DFT results

Crystal	Space group	Case	Theory	Result	expt.
LaNiCu	P-6m2	(10-11) surface	RPBE	RPBE adsorption energy of N -0.63 eV	-
DyCo3B2 (dysprosium cobalt boride)	P6/mmm, no. 191	(10-11) facet	PET-MAD (on structures that it relaxed, not DFT)	E_a(N2(g) dissociative adsorption, MLIP//MLIP) 0.00 eV; dissociation barrier of adsorbed N2 (MLIP, on MLIP-relaxed structures) 0.85 eV	-
Mg3I5Cl	P31m, no. 157	-	r²SCAN+rVV10	D_calc 4.18 g/cm3; signed distance to the hull of all other phases (positive above) 21 meV per atom; crystal binding energy relative to isolated atoms 2.93 eV/atom	-
CaMgNi	P-62m	(10-10) surface, no spin	r²SCAN	surface formation energy 0.90 J/m2	-
CaZnOS	P63mc	-	r²SCAN, with faces that PET-OMat relaxed and DFT didn't	energy of formation for a particle size of 5 nm, from surface slabs optimised solely by an ML potential -1.993 eV/atom	-
NV (q = −1) in diamond in the strain state (−0.5%, −0.5%, −0.5%)	-	-	VASP (PBE)	spin-Hamiltonian parameter D 3041 MHz; transverse anisotropy parameter E 0.496 MHz; anisotropic hyperfine constant b of ¹³C at C1 26.6 MHz	-
Ba2NiP (barium nickel phosphide)	Amm2, no. 38	(102) facet, no spin	r²SCAN	surface formation energy 0.52 J/m2	-
tetragonal bismuthyl chloride	-	-	r²SCAN	D_calc 7.53 g/cm3; signed distance to the hull of all other phases (positive above) -99 meV per atom; crystal binding energy relative to isolated atoms 3.53 eV/atom	density 7.7 g/cm³ (298 K)